{"compound": "Sn5CdO6", "space_group": "P4mm", "system": "at 4 GPa", "method": "r2SCAN+D3(BJ)", "volume [Å³ per atom]": 15.6}
{"compound": "O3-NaScO2", "space_group": "R-3m", "system": "(0001) biaxial strain, ε = +4.5%", "method": "DFT-HSE06", "remark": "doubtful: the step to a band edge, which was taken from another method's bands, may not hold here", "computed band gap [eV]": 5.76}
{"compound": "1T-titanium diselenide", "system": "(0001) biaxial strain, ε = +0.75%", "method": "DFT-r2SCAN", "density of states within about 0.2 eV of the Fermi level [states/eV per atom]": 0.229, "mean Fermi velocity [10⁵ m/s]": 3.749}
{"compound": "ScMoMnCo", "space_group": "P4mm", "method": "PET-OMat-S (machine-learned potential)", "remark": "without LO-TO splitting", "highest zone-center phonon [cm⁻¹]": 308}
{"compound": "Ca2ZnN2", "space_group": "I4/mmm", "method": "DFT-PBEsol", "remark": "doubtful", "static dielectric constant": 15.5}
{"compound": "cubic CaRuO3", "space_group": "Pm-3m", "method": "DFT-PBE", "computed band gap [eV]": 0.00, "experiment": "CaRuO3 (Pnma): band gap = 0 eV (a metal, no gap)"}
{"compound": "Ga4AlAsPSb3", "space_group": "Cm", "method": "DFT-r2SCAN", "formation energy [eV per atom]": -0.32}
{"compound": "HfTiC2", "space_group": "R-3m", "system": "-0.75% biaxial strain in the (0001) plane", "method": "DFT-PBE", "volume [Å³ per atom]": 11.3}
{"compound": "PdNi2", "space_group": "Immm", "system": "(010) biaxial strain, ε = -1%", "method": "MEAM (force field)", "energy relative to the unstrained cell [meV/atom]": 1.531, "mean in-plane stress, positive in tension [GPa]": -2.010}
{"compound": "SnWO5", "space_group": "I4mm", "method": "LDA+U", "remark": "doubtful", "hole mass (harmonic mean over directions) [m_e]": 1.491}
{"compound": "W2MoGe3Si3", "space_group": "Cm", "system": "+1.5% biaxial strain in the (001) plane, other dimensions held", "method": "DFT-PBE", "computed band gap [eV]": 0.00}
{"compound": "delta-tungsten carbide", "method": "PET-OMat-S (machine-learned potential)", "formation energy [eV per atom]": -0.18, "experiment": "formation enthalpy = -9.1 kcal/mol, or -0.197 eV/atom (hexagonal)"}
{"compound": "Hg2SSe", "space_group": "P3m1", "system": "+2.4% biaxial strain in the (0001) plane, other dimensions held", "method": "DFT-PBEsol", "lowest optical phonon at the zone centre (negative if imaginary) [cm⁻¹]": 24.91}
{"compound": "ZnAg3", "space_group": "Pm-3m", "method": "DFT-PBE", "lowest optical phonon at the zone centre (negative if imaginary) [cm⁻¹]": 93.84}
{"compound": "TaPtS4", "space_group": "C2/m", "system": "external pressure of 4 GPa", "method": "DFT (LDA)", "density of states within about 0.2 eV of the Fermi level [states/eV per atom]": 0.553}
{"compound": "NbW3S2Se6", "space_group": "P3m1", "system": "(0001) biaxial strain, ε = +2.4%", "method": "GFN1-xTB (tight binding)", "volume [Å³ per atom]": 18.7}